First-principles data

HfO2 in the polar orthorhombic Pca2_1 structure with Sr replacing 3.12% of the cations and O vacancies on 1.56% (compensating) and 3.12% (uncompensated) of the O sites, σ = 0, single SQS configuration, Hf31SrO61 by r2SCAN+rVV10 → effective coordination number of Sr 6.1, mean bond length of Sr 2.434 Å, effective coordination number of Hf 6.4, mean bond length of Hf 2.125 Å, effective coordination number of O 3.4, mean bond length of O 2.127 Å